formula; space group; method; remark; K/G; vl [km/s]; transverse sound velocity [km/s]; vm [km/s]; Debye temperature TD [K]; lower limit of lattice thermal conductivity [W/m-K]
monoclinic W2Mo9; #12; r2SCAN; metallic, and in good metals electrons carry most of the heat; 2.13; 6.22; 3.34; 3.73; 444; 1.1
tetragonal Y2Ru4Ge3P; #99; r2SCAN; metallic, and in good metals electrons carry most of the heat; 1.95; 5.63; 3.10; 3.46; 400; 0.99
monoclinic CaVO2(PO4); #14; r2SCAN; -; 2.30; 6.51; 3.42; 3.82; 500; 1.4
trigonal YMgCuP2; #156; r2SCAN; -; 1.53; 5.84; 3.45; 3.83; 427; 1.0
monoclinic Sr2PtSn2; #12; r2SCAN; metallic, and in good metals electrons carry most of the heat; 1.93; 3.49; 1.93; 2.15; 209; 0.44
rhombohedral GdZnPO; #166; r2SCAN; -; 1.76; 5.30; 3.01; 3.35; 389; 0.96
triclinic Mn3(P2O7)2; #2; r²SCAN+U; -; 1.48; 4.66; 2.78; 3.07; 388; 1.0
rhombohedral Sc8CP3Se4; #166; r2SCAN; metallic, and in good metals electrons carry most of the heat; 1.43; 6.69; 4.03; 4.45; 498; 1.2